We ran hybrid DFT (HSE06) on CsSnBiBr6 in #149 and found that its computed energy gap is 3.30 eV.
We ran DFT-PBEsol on Rh5Co in P4/mmm and found that its density of states within about 0.4 eV of the Fermi energy is 1.392 states/eV per atom, its GH is 163.2 GPa, its Hill-averaged Young's modulus is 409.2 GPa, its stiffness matrix element C11 is 522.4 GPa, its stiffness matrix element C12 is 112.4 GPa and its stiffness matrix element C13 is 199.9 GPa.
When Pd4InGa5 in #8 (+2.25% shear strain between [010] and [100]) is calculated with DFT (r2SCAN), the nearest-neighbor distance averaged over all atoms is 2.569 Å, the shortest Ga–neighbor distance in the first coordination shell is 2.524 Å and the longest Ga–neighbour distance in the first coordination sphere is 3.170 Å.
We ran DFT (r2SCAN) on C3Si in #51 and found that its density ρ is 3.317 g/cc, its nearest-neighbor distance averaged over all atoms is 1.694 Å, its a is 2.805 Å, its unit cell dimension b is 2.817 Å, its c is 8.124 Å and its avg. NN distance at the C site (4 neighbors) is 1.709 Å.
We ran r2SCAN+D3(BJ) on As2S2Te in #160 and found that its effective mass of electrons is 0.15 m_e.
We ran r2SCAN+D3(BJ) on C10H6Te2 in #2 (remark: doubtful: the cell isn't fully relaxed) and found that its effective mass of electrons is 1.71 m_e.
We ran DFT-PBEsol on In6N4PAs in #156 (-2% biaxial strain in the (0001) plane) (remark: doubtful) and found that its elastic strain energy is 8.617 meV atom⁻¹.
We ran PBEsol+SOC on CoPt4Cu3 in #139 and found that its net magnetization is 0.00 μ_B/atom.
When MgHF in Pmn21 is calculated with AK13, the computed energy gap is 7.80 eV.
We ran r2SCAN+rVV10 on lead carbonate in #59 (at 8 GPa) and found that its longest C–neighbour distance in the first coordination sphere is 1.299 Å and its volume change is -8.629 %.
We ran HSE06+D3(BJ) on C26H12Se8 in P-1 (on the lattice of C26H12S8) and found that its effective mass of electrons is 1.98 m_e.
When Ag2CoSiTe4 in I-42m (+1.6% biaxial strain in the (001) plane) is calculated with hybrid DFT (HSE06), the max. atomic spin moment ms is 2.515 μ_B.
We ran DFT-PBEsol on CrTiN2 in #8 and found that its net magnetization is 0.00 μ_B/atom.
When alpha-tantalum hemicarbide in #164 is calculated with vdW-DF3-opt2, the density of states within about 0.2 eV of the Fermi energy is 0.241 states/eV per atom and the average vF is 4.494 10⁵ m/s.
We ran DFT-PBEsol on SnPb2TeO4Br2 in #38 (+2.4% biaxial strain in the (100) plane, other dimensions held) and found that its directionally averaged hole effective mass (harmonic mean) is 1.113 m_e, its elastic strain energy is 7.314 meV atom⁻¹ and its avg. in-plane stress (+ = tension) is 2.318 GPa.
When GeSeTe in #71 is calculated with DFT (LDA), the density of states within about 0.2 eV of the Fermi energy is 0.291 states/eV per atom.
We ran r2SCAN+D3(BJ)-ATM on C6H10Cl4N4Pt in P-1 (at 1.5 GPa) and found that its computed minimum direct energy gap is 2.724 eV.
When CdMoIr2 in #123 is calculated with DFT (r2SCAN), the V/N is 15.6 Å³/atom.
We ran HSEsol on KBiCl6 in #166 and found that its computed minimum direct energy gap is 1.843 eV.
When CsMgBiCl6 in #149 (at 3 GPa) is calculated with hybrid DFT (HSE06), the computed energy gap is 4.83 eV.
When Sr4ZnCdSi4O2S12 in #81 (+1% uniaxial strain along [100]) is calculated with DFT-PBEsol, the V/N is 22.4 Å³/atom.
When Pd6Se in #166 is calculated with DFT (r2SCAN), the heat of formation is -0.03 eV/atom.
When Ru2RhNi2Ga5 in #166 is calculated with rSCAN, the density of states within about 0.2 eV of the Fermi energy is 0.388 states/eV per atom.
We ran hybrid DFT (HSE06) on Cs2NaZnF6 in Fm-3m (+1% biaxial strain in the (111) plane) and found that its V/N is 17.3 Å³/atom.
We ran BLYP on TiNi2 in #227 and found that its density of states within about 0.2 eV of the Fermi energy is 1.432 states/eV per atom.
We ran mTASK on C8H6N2O2S4 in P-1 and found that its computed energy gap is 1.90 eV.
When Be3Zn3Se5Te in #156 is calculated with DFT-PBEsol, the directionally averaged hole effective mass (harmonic mean) is 0.303 m_e, the GH is 33.66 GPa, the Hill-averaged Young's modulus is 86.42 GPa, the stiffness matrix element C11 is 110.8 GPa and the stiffness matrix element C12 is 43.97 GPa.
We ran MACE-MPA-0 (machine-learned potential) on Ta2Re4W in #12 and found that its V/N is 15.9 Å³/atom.
We ran PET-OMAD-S (machine-learned potential) on InGa3P3Sb in #156 (on the lattice of InGa3As3Sb) and found that its GH is 31.86 GPa, its Hill-averaged Young's modulus is 76.76 GPa, its stiffness matrix element C11 is 86.64 GPa, its stiffness matrix element C12 is 27.00 GPa, its stiffness matrix element C13 is 13.57 GPa and its stiffness matrix element C33 is 108.8 GPa.
We ran evGW@r2SCAN on lanthanum copper oxysulfide in #129 (on the lattice of LaCuOSe) and found that its computed minimum direct energy gap is 3.455 eV. In experiments on unstrained LaCuOS (P4/nmm), the band gap is 3.1 eV (298 K).
When Fe3As in #223 is calculated with DFT (r2SCAN), the density of states within about 0.2 eV of the Fermi energy is 0.563 states/eV per atom, the spin polarization P close to the Fermi level is -35.54 %, the GH is 67.05 GPa, the Hill-averaged Young's modulus is 173.4 GPa, the max. atomic spin moment ms is 2.764 μ_B and the total-energy difference E − E_Pm-3m is 27.57 meV atom⁻¹.
When Ru2VO6 in #136 is calculated with DFT (r2SCAN), the stiffness matrix element C33 is 337.1 GPa, the stiffness matrix element C44 is 129.7 GPa, the Poisson's ratio (Voigt–Reuss–Hill average) is 0.335, the longitudinal sound speed in the polycrystalline material is 8.091 km s⁻¹, the transverse wave speed cT in a polycrystalline solid is 4.029 km s⁻¹ and the Debye characteristic temperature from elastic data is 621.8 K.